DFT results

With r2SCAN+rVV10, we obtain for Sn3Hg4PbLi8Te16 (P-4) a mass per unit volume of 5.48 g cm⁻³, an energy relative to the most stable decomposition products of 36 meV per atom and an E_coh per atom of 2.71 eV/atom. With DFT-r2SCAN, we obtain for Ni2La (P6_3/mmc) a mass per unit volume of 8.65 g cm⁻³, an energy relative to the most stable decomposition products of 46 meV per atom, an E_coh per atom of 4.64 eV/atom and a D(E_F) of 0.62 per eV per atom. Calculations on ZnPt2 (P2/m) with DFT-r2SCAN yield a mass per unit volume of 17.28 g cm⁻³, an energy relative to the most stable decomposition products of 21 meV per atom, an E_coh per atom of 4.71 eV/atom and a D(E_F) of 0.47 per eV per atom. Measurements on Pd2B (Pnnm) find a density of 9.93 g/cm³ (orthorhombic, theoretical density from lattice). Calculations on Pd2B (Pnnm) with DFT-r2SCAN yield a mass per unit volume of 9.76 g cm⁻³, an energy relative to the most stable decomposition products of -32 meV per atom, an E_coh per atom of 5.07 eV/atom and a D(E_F) of 0.26 per eV per atom. With r2SCAN+rVV10, we obtain for Al4O (P3m1) a mass per unit volume of 3.01 g cm⁻³, an E_coh per atom of 4.56 eV/atom and a D(E_F) of 0.237 per eV per atom. As measured, Si3N4 (phase not stated) has a density of 3.19 g/cm³ (fibre). With DFT-PBEsol, we obtain for silicon nitride (C2/m) a mass per unit volume of 2.98 g cm⁻³ and an energy relative to the most stable decomposition products of 89 meV per atom. Calculations on PbNi6O7 (P4/nmm) with r2SCAN+U yield a mass per unit volume of 7.37 g cm⁻³ and an energy relative to the most stable decomposition products of 29 meV per atom. With DFT-r2SCAN, we obtain for samarium pyrogermanate (P4_12_12) a mass per unit volume of 6.11 g cm⁻³ and an energy relative to the most stable decomposition products of -25 meV per atom. Calculations on PbTi4C3 (R-3m) with DFT-r2SCAN yield a mass per unit volume of 7.04 g cm⁻³, an energy relative to the most stable decomposition products of 27 meV per atom, an E_coh per atom of 6.38 eV/atom and a D(E_F) of 0.42 per eV per atom. With DFT-r2SCAN, we obtain for WVAg4O8 (F-43m) a mass per unit volume of 6.92 g cm⁻³, an energy relative to the most stable decomposition products of 60 meV per atom, an E_coh per atom of 4.70 eV/atom and a D(E_F) of 0.57 per eV per atom. Calculations on YThAsTe2 (P21/m) with r2SCAN+rVV10 yield a mass per unit volume of 6.54 g cm⁻³, an energy relative to the most stable decomposition products of 103 meV per atom and an E_coh per atom of 5.25 eV/atom. With DFT-r2SCAN, we obtain for GaInZn5O8 (P2_1/m) a mass per unit volume of 5.99 g cm⁻³, an energy relative to the most stable decomposition products of 9 meV per atom and an E_coh per atom of 4.11 eV/atom.